Simulation summary

At the r2SCAN+rVV10 on rev-vdW-DF2 geometries level, one Co atom on free-standing pristine monolayer 1H-NbS2 (remark: not checked against measurements; assumes that the spin changes freely; noisy, as this method makes the sheet falsely magnetic) shows a barrier to pass through the sheet from where it lands of 2.45 eV.
According to rev-vdW-DF2 on r2SCAN+rVV10 geometries, isolated Sr atom on suspended pristine single-layer h-BN (remark: not checked against measurements) has a barrier to pass through the sheet from where it lands of 9.15 eV.
At the rev-vdW-DF2 on r2SCAN+rVV10 geometries level, one Nb atom on free-standing monolayer h-BN with a six-atom hole (one ring) whose 6 rim atoms each carry one H (remark: not checked against measurements) shows a barrier to pass through the sheet from where it lands of 0.35 eV and a barrier to pass through the sheet from its deepest site of 0.49 eV.
At the HSE06+rVV10 on r2SCAN+rVV10 geometries level, one Li atom on free-standing monolayer 1T-ZrS2 with one S vacancy in the upper face (remark: not checked against measurements) shows a barrier to pass through the sheet from where it lands (from above) of 2.04 eV and a barrier to pass through the sheet from where it lands (from below) of 1.95 eV.
At the rev-vdW-DF2 on r2SCAN+rVV10 geometries level, Mn on free-standing graphene with a 21.8° tilt GB (5-7 defects) (remark: not checked against measurements; assumes that the spin changes freely) shows a barrier to pass through the sheet from where it lands of 4.38 eV.
According to r2SCAN+rVV10, one Zn atom on free-standing monolayer 1H-WSe2 with two neighbouring empty Se columns (remark: not checked against measurements) has a barrier to pass through the sheet from where it lands of 1.06 eV.
According to HSE06+rVV10 on r2SCAN+rVV10 geometries, one vanadium atom on free-standing monolayer 1H-MoS2 with oxygen in place of one sulfur of the upper face (remark: not checked against measurements; assumes that the spin changes freely) has a barrier to pass through the sheet from where it lands (from above) of 2.67 eV and a barrier to pass through the sheet from where it lands (from below) of 2.19 eV.
At the HSE06+rVV10 on r2SCAN+rVV10 geometries level, individual V atom on a free-standing 1H-WS2 membrane with a single-atom W vacancy (remark: not checked against measurements; a trap on the path costs more to leave; leaving the opening costs more) shows a barrier to pass through the sheet from where it lands of 0.00 eV.